DFT results

* rhombohedral ordered Mg$_{0.25}$Cd$_{0.5}$Zn$_{0.25}$O (space group R3m, No. 160): LDA (remark: doubtful: the gap is so narrow that the bands may be inverted) mean electron effective mass 0.07 m_e
* monoclinic GeO$_{6}$SiTi (space group P2, No. 3), -1% biaxial strain in the (001) plane: PBEsol mean electron effective mass 2.83 m_e
* tetragonal magnesium tin nitride (space group I-42d, No. 122): GLLB-SC mean electron effective mass 0.20 m_e
* BiPSeTe$_{2}$, free-standing 2D crystal: LDA mean electron effective mass 0.09 m_e